LAK on r2SCAN geometries gives an O atom (bonded to 3 Ga; 2.63 Å from the defect) at an O vacancy holding one H (charge +1; as H on metal; the missing O was bonded to 3 Ga; nearest metals Ga at 1.7 Å, Ga at 1.9 Å, Ga at 2.3 Å, Ga at 3.0 Å and Ga at 3.7 Å) in am-Ga₂O₃ (remark: such values missed their lab check; a learned potential made the glass) a ¹⁷O quadrupolar coupling constant C_Q of 5.41 MHz.

rev-vdW-DF2 gives the reaction MoI₄(g) + 4/3 Si₃H₈(g) → MoSi₂(s) + 2 SiI₂(g) + 16/3 H₂(g) (remark: this method missed its lab check, putting depositions too far uphill) a ZPE-uncorrected reaction energy (electronic energies only) of -1.26 eV, a reaction free energy at 200 °C with each gas at 1 bar of -4.09 eV, a reaction free energy at 300 °C with each gas at 1 bar of -4.61 eV and a reaction free energy at 400 °C with each gas at 1 bar of -5.14 eV.

DFT-r2SCAN gives interstitial Cr diffusion in W₂C in P-31m a Bader charge on Cr in the most stable configuration of 0.57 e, a μ(Cr) in the lowest-energy state of 0 μ_B, a relaxation volume Ω_rel of the lowest-energy state of 11.1 Å^3, a minimum Cr-C distance in the ground state of 2.13 Å and a minimum Cr-W distance in the ground state of 2.27 Å.

PBEsol + Landauer transport predicts that substitutional Co on Al sites at the Σ5 (310)[001] STGB in L1₂ Al₃Sc (areal solute density 1.89 atoms/nm²) (remark: the same calculation in r2SCAN missed its lab check on pure metals' clean boundaries; may not be converged) has a solute-induced increase in specific grain boundary resistance of 0.080 fΩ m², a specific resistance of 1.84 fΩ m², an average reflection probability R of 51.7 % and a ballistic Landauer conductance per unit area of 0.2806 ×10¹⁵ S/m².

HSE06 ΔSCF on r2SCAN+rVV10 geometries gives a Si atom (in C4H12NSi; bonded to 2 H and N, and to Ge of the surface) of the adsorbed product of the step SiH2(NEt2)2 → SiH2(NEt2)* + NEt2* on clean Ge(100)-p(2×2) surface with asymmetric dimers (at a coverage of 0.78/nm²) (remark: not checked against measurements; the product may have lower forms) a silicon 2p3/2 core-level binding-energy shift relative to gas-phase BDEAS Si bonded to 2 H and 2 N of -1.24 eV.

r2SCAN ΔSCF on HSE06 geometries gives an O atom (bonded to 1 Al at 1.74 Å and 1 Zr at 1.89 Å with an angle of 127°; bonded to the added Al; 0.5 Å into the orthorhombic Hf0.5Zr0.5O2 from the interface) at an O vacancy with 2 Al in place of Hf and Zr beside it (charge 0; 1.1 Å into the orthorhombic Hf0.5Zr0.5O2 from the interface) in a stack of interface model of orthorhombic Hf₀.₅Zr₀.₅O₂(100) on a-SiO₂ (remark: atoms' shifts narrowly missed their lab check; one small model of the interface; the alloy is an ordered stand-in) an O 1s core-level shift relative to the same atom in the defect-free structure of -0.25 eV.

DFT-r2SCAN gives the (C_Si + Mg_Si) complex in 4H-SiC in P6₃mc (ground-state structure at each charge state q) (remark: the spin is unsure; not checked against measurements) a relaxation volume in charge state 0 of 2.6 Å^3, a slope of the defect formation energy versus biaxial strain in the (001) plane (tensile positive) for charge state 0 of -100 meV/%, a strain derivative of the defect formation energy for uniaxial stress along [100] (tensile strain positive), charge state 0, minimum over defect orientations of -98 meV/% and a rate of change of the formation energy with uniaxial-stress tensile strain along [100], q = 0, highest value over orientations of 76 meV/%.

optB88-vdW on rev-vdW-DF2 geometries gives an ordered monolayer of C6H6O (R-OH → RO* + ½ H2, R = phenyl) on pristine Ta(110) (surface density 4.35 molecules per nm², 2 in each cell) (remark: not checked against measurements; a ring has leant over, and binds through its carbons) an energy of reaction per attached molecule starting from the unfunctionalised substrate and the gas (negative if downhill) of -2.68 eV.

ωB97M-V/SMD//B3LYP-D4 gives hydrolytic Ti–N bond cleavage with H₃O⁺ in acidic aqueous solution (oxidised titanium nitride surface modelled as a TiF₃-NHTi(OH)₃ cluster) (3 extra explicit H2O, [etchant] = 1 M, hydrolysis pathway) (remark: this method missed its lab check; includes the metal's uptake of water; the metal may hold too few waters; forms with a further bridge, which can be much lower, were left out) a reactant complex (RC) electronic energy relative to infinitely separated reactants of -178.9 kJ/mol, an electronic energy of the transition state relative to the separated reactants (Ti-N breaks and H transfer) of -124.8 kJ/mol and an electronic energy change from the isolated reactants to the product complex of -228.1 kJ/mol.

r2SCAN+rVV10//rev-vdW-DF2 gives the reaction CH3CH2I* → C2H5* + I* on Mo(110) precovered with 1.1 PhMe per nm² (1.75 nm² cell) (remark: the same calculation in rev-vdW-DF2 missed its lab check on clean surfaces' barriers; the clean surface's cell may differ in width; further bonds break past the saddle) a ΔΔE_TS (covered − clean, each vs. gas phase) of 0.01 eV.

RPBE predicts that interstitial S diffusion in Co in P6₃/mmc (ferromagnetic, highest transition state on the 3D diffusion path, S with 9 Co neighbors) has a minimum S-Co distance of 1.94 Å, a distance from S to the nearest ideal Co lattice site of 1.45 Å and a jump length λ of the sulfur atom of 1.79 Å.

RPBE gives Co substituting for Al at the Σ5 (210)[001] symmetric tilt grain boundary in CsCl-type NiAl (one solute atom per 0.73 nm²) (remark: not checked against measurements) an E_seg at the most stable segregation site, relative to a substitutional site in bulk NiAl (negative if bound) of -0.39 eV.

DFT-PBEsol predicts that the (Sn_Pt + V_Pt) complex in Pt (most stable configuration on the diffusion path) (remark: this method missed its lab check) has a lowest principal elastic dipole moment (positive sign: defect expands the lattice) of -6.5 eV, a second-largest principal component of the elastic dipole tensor (positive if the defect expands the lattice) of -4.1 eV and a highest principal component of the elastic dipole tensor, P_max (positive for expansion of the host) of -3.9 eV.

HSE06 on r2SCAN geometries predicts that an O atom (bonded to 2 In, 1 Ga and 1 Zn; 2.27 Å from the defect) at an O vacancy with one H 2.3 Å away (charge -1; as H on metal; the missing O was bonded to 1 In, 2 Ga and 1 Zn; the metals nearest to the vacant site are Ga at 1.6 Å, In at 1.7 Å, Ga at 2.5 Å, Zn at 2.6 Å and In at 3.7 Å) in amorphous In-Ga-Zn oxide (In:Ga:Zn = 1:2:1) (remark: such values missed their lab check; a learned potential made the glass; metals trap two of the electrons, and in HSE06 such forms are almost never as stable as charge +1) has a ¹⁷O quadrupolar coupling constant C_Q of -3.59 MHz.

r2SCAN+rVV10 gives the band of the bend of OH bonded to two Zn (one mode per cell) at the reacting site after the step O-H* + O-MoO2Cl* → (O)2MoO2* + HCl (earlier: MoO2Cl2 binds at O-H and loses Cl as HCl) on OH-terminated amorphous InGaZnO₄ (6.9 OH nm⁻²) (A_cell = 1.2 nm²) (remark: such values missed their lab check in r2SCAN+rVV10; one small patch, and a learned potential made the glass; the product may have lower forms) a harmonic vibrational wavenumber ν̃ of 782 cm^-1 and a harmonic frequency with H replaced by D of 587 cm^-1.

rev-vdW-DF2 gives the decomposition of surface-bound NH₃ to surface-bound NH₂ and H on Ru(10-15) with 8.9 coadsorbed NH per nm² (lateral cell area: 1.35 nm²) a transition-state N–H bond length for the bond being broken of 1.77 Å, a magnitude of the TS imaginary frequency with the slab atoms held fixed of 410 cm^-1, a net atomic Bader charges summed over the adsorbate in the transition state of -0.34 e and a ZPE(TS) − ZPE(reactant state) of -0.27 eV.

LAK ΔSCF on r2SCAN geometries predicts that an O atom (of a hydroxyl; neighbours In at 2.22 Å (which has 6 O), In at 2.29 Å (5 O), In at 2.40 Å (6 O); H at 0.972 Å; 0.97 Å from the defect) at interstitial H (charge -1; as a hydroxyl; nearest metals Zn at 2.6 Å, In at 2.6 Å, In at 2.7 Å, In at 2.8 Å and In at 2.8 Å) in a-InZnO (In:Zn = 5:1) (remark: a learned potential made the glass; it may ionize in a larger cell; metals trap two of the electrons, and in HSE06 such forms are almost never as stable as charge +1; includes a lasting rearrangement of the glass; without the cell's charged background, about 0.2 eV higher per unit of positive charge) has an O 1s chemical shift in binding energy, referenced to the average of all O sites in the defect-free film of 1.40 eV.

DFT-PBEsol predicts that the band of the rock of CH3 bonded to N (mixed with the bend of OH bonded to Si; antisymmetric N-C stretch of CH3 bonded to N; the 3rd highest in wavenumber of 3 such; one mode per cell) at the reacting site after the step O-H* + Mo(NMe2)4 → O-Mo(NMe2)3* + HNMe2 on α-cristobalite SiO₂(101) with a single-silanol density of 4.9 nm⁻² (A_cell = 1.6 nm²) (remark: not checked against measurements; the product may have lower forms; rough, from few k-points) has an IR intensity per cell summed over both in-plane directions of 5.3 km/mol.

G0W0@ωB97X-D3(BJ)//ωB97X-D3(BJ) gives gaseous CoCl2(C2H4) (name: dichloro(ethylene)cobalt) (remark: not checked against measurements) an ionisation energy of occupied level 7, counted from the highest, degenerate levels grouped of 11.6 eV, an ionisation energy of occupied level 8, counted from the highest, degenerate levels grouped of 11.9 eV, an ionisation energy of occupied level 9, counted from the highest, degenerate levels grouped of 11.9 eV, an ionisation energy of occupied level 10, counted from the highest, degenerate levels grouped of 12.0 eV, an ionisation energy of occupied level 11, counted from the highest, degenerate levels grouped of 12.2 eV and an ionisation energy of occupied level 12, counted from the highest, degenerate levels grouped of 12.4 eV.

r2SCAN on HSE06 geometries gives Pt_Ga in GaAs (charge -2, spin 1/2, about Cs symmetry, nucleus: As with 1 Pt at 2.42 Å and 3 Ga at 2.43 to 2.44 Å, 2.42 Å from the atom with the most spin) (remark: rough, as it's sensitive to the k-mesh) an eQV_zz/h at the ⁷⁵As nucleus of -7.53 MHz.

DFT-r2SCAN gives copper at the coherent Rh(111)//Ru(0001) interphase boundary (A = 0.75 nm² per solute, coincidence lattice of 1:1 surface meshes, azimuthal rotation 0°, Ru strained by -0.6% and -0.6%) (remark: this method missed its lab check; an idealized interface, with no sites tried inside the Ru; the host has moments that may be an artifact; the conductor would break within itself first) a change in ideal work of separation per segregant atom, Rice-Wang thermodynamic model, segregant on the Rh fracture surface (negative if embrittling) of -0.30 eV and a change in work of separation per area for cleavage that leaves the solute on rhodium of -0.06 J/m².

DFT-HSE06 gives near-interfacial oxygen vacancy in the HfSiO₄/Si(001) system (interface 2: lower (001) Si face in contact with HfSiO₄, site 1.2 Å inside a-HfSiO₄, coordinated by 1 Hf + 1 Si) (remark: one site in one model; not converged with the cell's size; a lower structure may be missing; this method missed its lab check) a Hubbard U of the defect level, U_eff, with q = +1 as the middle charge state of -0.33 eV.

RPBE + defect scattering theory predicts that N at a vacancy of Pt near Pt on Si's site in PtSi in Pnma (remark: not checked against measurements; the crystal distorts easily, so it may depend on the cell; may depend on the cell's size) has a Tr(Δρ0)/(3c) (c → 0) of 61.4 μΩ cm per at.%.

DFT-HSE06 gives the (Zn_Ga + Fᵢ) complex in GaN (ground-state structure at each charge state q) (remark: a charge isn't stable at this strain; not checked against measurements) a CTL (0/-1) referenced to the valence band edge, +2% in-plane biaxial strain on (001) of 1.442 eV.